{"formula": "Sc4Al3Ru", "sg": "Im-3m", "xc": "DFT (PBE)", "shear modulus (Hill average) [GPa]": 55.53, "Young's modulus (Hill average) [GPa]": 139.1, "energy of mixing from ScRu and ScAl in the Pm-3m structure [meV/atom]": -35.20, "Poisson's ratio (Hill average)": 0.253, "longitudinal speed of sound in a polycrystal [km/s]": 6.448, "transverse speed of sound in a polycrystal [km/s]": 3.709}
{"formula": "beta-AlGaO3 (100)", "sg": "C2/m", "case": "6.0-Å-thick slab", "xc": "HSE06@PBE", "ionization energy [eV]": 8.56}